compound & symmetry & case & functional & remark & result \\
\hline
θ-Al$_2$O$_3$ & C2/m & N$_{O}$-Si$_{Al}$ associate, in its lowest form at each charge & HSE & the pair may not be bound; not checked against measurements & hydrostatic strain-induced shift in formation energy for charge state q = +2 at ΔV/V = -1.5%, with E$_F$ at the valence band maximum 49 meV; hydrostatic strain-induced shift in formation energy for charge state q = +2 at ΔV/V = +1.5%, with E$_F$ at the valence band maximum -50 meV; change in defect formation energy at -2% biaxial strain in the (001) plane for charge state +2, with the Fermi level at the VBM 445 meV; change in defect formation energy at +2% biaxial strain in the (001) plane for charge state +2, with the Fermi level at the VBM -439 meV; formation energy change ΔE$_{form}$ at the VBM for defect charge +2 (uniaxial stress ∥ [100], -1% strain) 133 meV; formation energy change ΔE$_{form}$ at the VBM for defect charge +2 (uniaxial stress ∥ [100], +1% strain) -134 meV \\
ZB GaAs & - & Si$_{As}$-H$_{i}$ associate, in its lowest form at each charge & HSE & - & ΔE$_f$ (q = 0) at a hydrostatic volume change ΔV/V$_0$ = -1.5% 64 meV; ΔE$_f$ (q = 0) at a hydrostatic volume change ΔV/V$_0$ = +1.5% -62 meV; ΔE$_f$ at +2% biaxial strain in the (001) plane, lowest-energy defect orientation, q = 0 -99 meV; ΔE$_{form}$ (-1% strain, uniaxial stress ∥ [110], q = 0, most stable orientation) 14 meV; ΔE$_{form}$ (+1% strain, uniaxial stress ∥ [110], q = 0, most stable orientation) -35 meV \\
diamond cubic Si & Fd$\bar{3}$m & Bi$_{Si}$-C$_{Si}$ associate, in its lowest form at each charge & HSE & - & hydrostatic strain-induced shift in formation energy for charge state q = +1 at ΔV/V = -1.5%, with E$_F$ at the valence band maximum -74 meV; hydrostatic strain-induced shift in formation energy for charge state q = +1 at ΔV/V = +1.5%, with E$_F$ at the valence band maximum 70 meV; E$_f$(ε) − E$_f$(0) for charge state q = +1 with E$_F$ at the VBM, biaxial strain ε = -2% in the (001) plane, most favorable orientation -37 meV; E$_f$(ε) − E$_f$(0) for charge state q = +1 with E$_F$ at the VBM, biaxial strain ε = +2% in the (001) plane, most favorable orientation 278 meV; formation enthalpy change of the defect in charge state +1 with uniaxial loading along [110] to -1% strain, preferred orientation, Fermi energy at the valence-band edge 35 meV; formation enthalpy change of the defect in charge state +1 with uniaxial loading along [110] to +1% strain, preferred orientation, Fermi energy at the valence-band edge 57 meV \\
4H-SiC & P63mc & P on C's site next to Ti on Si's site, in its lowest form at each charge & HSE & not checked against measurements & hydrostatic strain-induced shift in formation energy for charge state q = +1 at ΔV/V = -1.5%, with E$_F$ at the valence band maximum 331 meV; hydrostatic strain-induced shift in formation energy for charge state q = +1 at ΔV/V = +1.5%, with E$_F$ at the valence band maximum -322 meV; change in defect formation energy at -2% biaxial strain in the (001) plane for charge state +1, with the Fermi level at the VBM 1192 meV; change in defect formation energy at +2% biaxial strain in the (001) plane for charge state +1, with the Fermi level at the VBM -954 meV; formation enthalpy change of the defect in charge state +1 with uniaxial loading along [100] to -1% strain, preferred orientation, Fermi energy at the valence-band edge 279 meV; formation enthalpy change of the defect in charge state +1 with uniaxial loading along [100] to +1% strain, preferred orientation, Fermi energy at the valence-band edge -180 meV \\
monoclinic HfO2 & P21/c & Ba on Hf's site next to a vacancy of O, in its lowest form at each charge & HSE & the supercell may bias an open shell's anisotropy; not checked against measurements & hydrostatic strain-induced shift in formation energy for charge state q = -1 at ΔV/V = -1.5%, with E$_F$ at the valence band maximum 210 meV; hydrostatic strain-induced shift in formation energy for charge state q = -1 at ΔV/V = +1.5%, with E$_F$ at the valence band maximum -223 meV; change in defect formation energy at -2% biaxial strain in the (001) plane for charge state -1, with the Fermi level at the VBM 574 meV; change in defect formation energy at +2% biaxial strain in the (001) plane for charge state -1, with the Fermi level at the VBM -545 meV; formation energy change ΔE$_{form}$ at the VBM for defect charge -1 (uniaxial stress ∥ [100], -1% strain) 72 meV; formation energy change ΔE$_{form}$ at the VBM for defect charge -1 (uniaxial stress ∥ [100], +1% strain) -90 meV \\